DFT results

[DFT (r2SCAN)] CoZn₃ in P6₃/mmc: net magnetic moment μ = 0.00 μB/atom
[DFT (r2SCAN)] Ca₄Au in Pm3̄m: net magnetic moment μ = 0.03 μB/atom
[DFT (r2SCAN)] MnRu₃ in P6₃/mmc: net magnetic moment μ = 0.29 μB/atom
[DFT (r2SCAN)] Co2NiIr in P2/m: net magnetic moment μ = 1.26 μB/atom
[DFT (r2SCAN)] Ce6ZnSi2S14 in P3: net magnetic moment μ = 0.26 μB/atom
[DFT (r2SCAN)] LiAg₂Cl₄ in Imma: net magnetic moment μ = 0.00 μB/atom
[DFT (r2SCAN)] CuSe₂O₅ in P2₁/c: net magnetic moment μ = 0.00 μB/atom
[r2SCAN+U+rVV10] Fe₇Sb₁₀O₁₈Br₈ in P1̄: net magnetic moment μ = 0.28 μB/atom